Simulation summary

When Hf6GaBi2(10-10) (P-62m) (19.7 Å thick film) is calculated with DFT-r2SCAN, the E_surf is 1.44 J/m².
We ran DFT-HSE06 on Ag2Cu2In(10-11) (R-3m) (5.0 Å thick film) (remark: doubtful: it includes the strain energy of another functional's geometry) and found that its E_surf is 0.64 J/m².
When Al2BP2As(100) (I-4m2) (3.6 Å thick film) is calculated with HSEsol (remark: doubtful: it includes the strain energy of another functional's geometry), the E_surf is 0.71 J/m².
We ran DFT-HSE06 on a (100) slab of cesium tetrabromogallate (CsGaBr4) (Pnma) (12.2 Å thick film) and found that its E_surf is 0.05 J/m².
We ran DFT-HSE06 on HfGe(001) (Fm-3m) (21.5 Å thick film) (remark: doubtful: it includes the strain energy of another functional's geometry) and found that its E_surf is 0.99 J/m².
We ran SevenNet-0 (machine-learned potential) on the (110) surface of Mg3Y4Ru2 (P2/m) (3.4 Å film) and found that its E_surf is 0.87 J/m².
When the (100) surface of LaVNiP2 (I-4m2) (7.6 Å film) is calculated with DFT-r2SCAN, the E_surf is 1.20 J/m².
We ran PET-MAD-S 1.6 (machine-learned potential) on Fr2Se3(110) (Cmc21) (13.0 Å thick film) and found that its E_surf is 0.21 J/m².
We ran DFT-HSE06 on HgZn4S2Te3(11-20) (R3m) (4.1 Å thick film) (remark: doubtful: it includes the strain energy of another functional's geometry) and found that its E_surf is 0.10 J/m².
When Cd2Zn3S4Se(100) (Imm2) (7.9 Å thick film) is calculated with MACE-MPA-0+D3(BJ) (machine-learned potential), the E_surf is 0.56 J/m².
We ran DFT-PBEsol on the (100) surface of PtPd6Ag2 (C2/m) (16.6 Å film) and found that its E_surf is 1.70 J/m².
When a (110) slab of lead hafnate (PbHfO3) (C2/m) (3.7 Å thick film) is calculated with DFT-r2SCAN, the E_surf is 0.50 J/m².
When the (11-20) surface of CoNiCu3 (R3m) (3.7 Å film) is calculated with EAM (force field), the E_surf is 1.92 J/m².
We ran BEEF-vdW on LaAlSi2(11-20) (P-3m1) (4.2 Å thick film) (remark: doubtful: it includes the strain energy of another functional's geometry) and found that its E_surf is 1.03 J/m².
We ran DFT-r2SCAN on Pd5Ag4Zn(110) (P4/mmm) (4.0 Å thick film) and found that its E_surf is 1.37 J/m².
When YScAl2N4(11-20) (R3m) (6.2 Å thick film) is calculated with PET-OMat-S (machine-learned potential), the E_surf is 1.75 J/m².
When the (0001) surface of Fe2Co2Ge (R-3m) (8.2 Å film) is calculated with DFT-HSE06 (remark: doubtful: it includes the strain energy of another functional's geometry), the E_surf is 2.44 J/m².
When the (110) surface of NbMoPt4 (Pmmm) (6.8 Å film) is calculated with DFT-PBEsol, the E_surf is 2.21 J/m².
We ran DFT (LDA) on Ca2SF2(10-11) (P-3m1) (9.0 Å thick film) (remark: doubtful: it includes the strain energy of another functional's geometry) and found that its E_surf is 1.28 J/m².
We ran PET-MAD-S 1.6 (machine-learned potential) on RbGeF2Cl(010) (P21/m) (9.0 Å thick film) and found that its E_surf is 0.17 J/m².
We ran TM on the (001) surface of HfTiAuN (Cmcm) (4.3 Å film) (remark: doubtful: it includes the strain energy of another functional's geometry) and found that its E_surf is 1.99 J/m².
We ran vdW-DF2 on the (100) surface of AgCu4Al2 (I4/mmm) (7.5 Å film) (remark: doubtful: it includes the strain energy of another functional's geometry) and found that its E_surf is 1.16 J/m².
We ran DFT-PBEsol on BaSc2S3(11-20) (P-3m1) (5.7 Å thick film) and found that its E_surf is 0.86 J/m².
We ran DFT-r2SCAN on FeTeO3F(001) (P21/c) (12.3 Å thick film) (remark: not the ground state) and found that its E_surf is 1.27 J/m².
We ran DFT-HSE06 on Sr5CaO6(010) (C2/m) (10.8 Å thick film) and found that its E_surf is 1.18 J/m².
When the (110) surface of Hf4CuZn3 (P4/mmm) (4.6 Å film) is calculated with r2SCAN+D3(BJ), the E_surf is 2.18 J/m².
When Ti2VSi2Ge(010) (Cmmm) (12.8 Å thick film) is calculated with optPBE-vdW (remark: doubtful: it includes the strain energy of another functional's geometry), the E_surf is 1.10 J/m².
We ran DFT-HSE06 on Sc2RuNi(110) (P4/mmm) (6.7 Å thick film) (remark: doubtful: it includes the strain energy of another functional's geometry) and found that its E_surf is 1.99 J/m².
We ran vdW-DF2 on MnPd10(001) (C2/m) (11.8 Å thick film) (remark: doubtful: it includes the strain energy of another functional's geometry) and found that its E_surf is 1.18 J/m².
When TiTaMo2(010) (Cmcm) (8.9 Å thick film) is calculated with DFT-r2SCAN, the E_surf is 2.52 J/m².
We ran DFT-HSE06 on the (100) surface of Ni4Cu3 (I4/mmm) (6.2 Å film) (remark: doubtful: it includes the strain energy of another functional's geometry) and found that its E_surf is 1.30 J/m².
When LaFe2PN(100) (Cmcm) (3.7 Å thick film) is calculated with DFT-HSE06 (remark: doubtful: it includes the strain energy of another functional's geometry), the E_surf is 1.50 J/m².